Computed values

According to PBE, Ru1 W1 [Imma] has a computed band-gap energy of 0.0 eV. As measured, Ru1 W1 (phase not stated) has a band gap of 0 eV (a metal, no gap).